* polar orthorhombic HfO$_{2}$ with Sn substituting for 6.25% of the cations, (001) layer biaxially strained by 0%, one Hf$_{30}$Sn$_{2}$O$_{64}$ quasirandom cell, no configurational averaging: DFT (LDA) (remark: not checked against measurements) unit-cell parameter a 5.186 Å, cell length b 4.977 Å, c 5.001 Å
* amorphous gallium zinc oxide with an atomic Ga:Zn ratio of 1:1, O atom (bonded to 2 Ga and 2 Zn; 3.82 Å from the defect) at interstitial H (charge -1; as a hydroxyl; nearest metals Zn at 2.2 Å, Zn at 2.5 Å, Ga at 2.7 Å, Ga at 2.8 Å and Ga at 3.0 Å): DFT-r2SCAN (remark: not checked against measurements; a learned potential made the glass; metals trap two of the electrons; without the cell's charged background, about 0.2 eV higher per unit of positive charge; with the core hole its sign may differ) initial-state O 1s core-level binding energy shift relative to the O average in the defect-free film -0.55 eV, initial-state contribution to the O 1s binding energy shift, referenced to the same atom with no defect present -0.17 eV
* α-cristobalite SiO$_{2}$(101) slab bearing 4.9 single silanols (≡Si-OH) per square nanometer of surface, band of the Si-O stretch of OH bonded to Si (the higher in wavenumber of 2 such; one mode per cell) at the reacting site after the step O-H* + Hf(MeCp)2Me(OMe) → O-Hf(MeCp)Me(OMe)* + MeCpH, lateral cell size 1.6 nm²: DFT-PBEsol (remark: the product may have lower forms) ⟨d⟩ of the stretching bonds 1.624 Å
* bare (010) β-Ga$_{2}$O$_{3}$, surface Ga atom (bonded to 3 O, and to N of the adsorbate; 0.1 Å below the adsorbate-free surface's top heavy atom; one of 2 alike) beside intact adsorbed SiMe2(NMe2)2, adsorbed at an areal density of 0.73/nm²: HSE06 ΔSCF on r2SCAN+rVV10 geometries (remark: its lab check passed, but had no case like this; the surface is metastable, as it has a lower form; at best metastable, as a reacted form is lower) Ga 2p3/2 core-level shift with respect to the substrate line 0.00 eV
* amorphous In-Ga oxide (In:Ga = 1:2), Ga atom (bonded to 4 O at 1.77 to 1.92 Å), defect-free, quenched sample 8: LAK on r2SCAN geometries (remark: such values missed their lab check; a learned potential made the glass) ⁷¹Ga quadrupolar coupling constant C_Q 22.5 MHz
* luzonite Ga3AlAs4 (space group P-43m), Fe on Al's site, an ordered alloy: DFT-HSE06 closest iron–arsenic distance, charge state 0 2.44 Å, off-centre displacement of the Fe atom at charge 0 0.00 Å, closest iron–arsenic distance, charge state -1 2.46 Å, off-centre displacement of the Fe atom at charge -1 0.00 Å
* carbon (C) (space group Fd$\bar{3}$m), O substituting for C at an undissociated 60° dislocation, Burgers vector 1/2⟨110⟩, line along ⟨110⟩, glide plane (111), core structure: glide set, with a 5/7 ring and its core atoms paired along the line, one defect per 10.1 Å of line: DFT-r2SCAN d$_{min}$(O–X) in bulk, X = any neighboring atom, charge state 0 1.42 Å, net charge on the oxygen atom from Löwdin population analysis, for the bulk defect with total charge 0 -0.28 e, bulk defect relaxation volume (q = 0) 4.3 Å3
* Si$_{0.5}$Ge$_{0.5}$(100) surface with OH on the dimer Si and H on the dimer Ge, in a zigzag pattern along each row, band of the Si-O stretch of OH bonded to Si (mixed with the bend of OH bonded to Si; motion of the slab's own bonds; the lower in wavenumber of 2 such; 3 modes per cell) at the reacting site before the step O-H* + MoO2Cl2 → O-MoO2Cl* + HCl, lateral cell size 1.2 nm²: r2SCAN+rVV10 (remark: one random arrangement of the alloy) intensity-weighted average harmonic wavenumber 806 1/cm
* zinc-blende gallium(III) arsenide (space group F$\bar{4}$3m), H$_{i}$–Si$_{Ga}$ center, charge +1, spin 1/2, about C3v symmetry, nucleus: As with 1 H at 1.86 Å and 3 Ga at 2.43 Å, with the most spin: DFT-HSE06 (remark: this charge is never the stable one) quadrupole coupling constant e²qQ/h of ⁷⁵As 106 MHz, η 0.00, ∫(ρ↑ − ρ↓) dV over the atom's Voronoi cell 0.467 electrons, site-projected net spin of s character (PAW sphere) 0.012 electrons, PAW-sphere p spin population of the atom 0.287 electrons, d-projected spin magnetization within the atom's PAW sphere -0.001 electrons
* 2H-stacked MoSe$_{2}$ (P63/mmc) in which antimony substitutes for 1% of the selenium atoms (impurity density 3.2×10²⁰ cm⁻³), layered bulk, periodic dopants (q = 0), undoped r2SCAN+rVV10 cell, w/o SOC: r2SCAN on r2SCAN+rVV10 geometries (remark: not checked against measurements) hole Fermi energy measured down from the top of the valence band 0.159 eV, conduction band minimum relative to the Fermi level 1.131 eV
* H interstitial in amorphous Sn-Zn-O (Sn:Zn = 1:2), mean over 5 sites with 1 Sn + 1 Zn around the site, Fermi level at the conduction band minimum, against ½H2: DFT-HSE06 (remark: a learned potential made the glass; not checked against measurements; some of its traps are shallow in r2SCAN, and may ionise in a larger cell) E$_{f}$ (q = -1, hydride only at q = -1) 1.19 eV
* diffusion of the interstitial F in bulk NiSi2: DFT-PBEsol (remark: the same calculation in r2SCAN missed its lab check) migration activation energy 1.16 eV